[DFT-HSE06] calcium hafnium sulfide [Pnma]: computed band gap = 2.3 eV
[DFT-r2SCAN] Zn3Sb4O6F6 [I-43m]: computed band gap = 3.5 eV
[GW (G0W0@r2SCAN)] Ac8As8O25 [Pm]: computed band gap = 5.1 eV
[DFT-HSE06] Zn2GeSe4 [I-4]: computed band gap = 2.0 eV
[DFT-HSE06] MoO3-II [P21/m]: computed band gap = 3.3 eV [experiment: MoO3 (α, orthorhombic, Pnma): optical gap = 3.1 eV (powder, 298 K, approximate, UV-Vis diffuse reflectance)]
[r2SCAN+rVV10] CrMoO11P2 [P21/m]: computed band gap = 1.5 eV
[DFT-HSE06] USb2O6 [C2/m]: computed band gap = 2.6 eV
[DFT-HSE06] CuTlSb2Se4 [R3m]: computed band gap = 0.6 eV